phonons at Γ and the response to a field (r2SCAN) predicts that Li2HgSiTe4 (space group I-42m, No. 121) has a static permittivity entered in the AMSET transport calculation of 12.4 and an effective polar optical phonon energy of 13 meV. phonons at Γ and the response to a field (r2SCAN+rVV10) predicts that ordered In0.875Al0.125As (space group F-43m, No. 216) (temperature: 900, carriers: electrons, doping: 19) has a static permittivity entered in the AMSET transport calculation of 14.7 and an effective polar optical phonon energy of 29 meV.